{"compound": "one adsorbed Co atom on a (111)-oriented Ir substrate compressed by 1.5% along both in-plane directions", "method": "r2SCAN+rVV10", "d_min(adatom–Ir) at the lowest-energy adsorption site [Å]": 2.45, "Δz from the clean surface's topmost atom, at the most stable binding site [Å]": 1.90, "q_Bader at the most stable adsorption site [e]": 0.50, "size of the adatom's Hirshfeld spin moment at its lowest-energy binding site [Bohr magnetons]": 2.22, "hcp-hollow energy minus fcc-hollow energy [eV]": -0.014}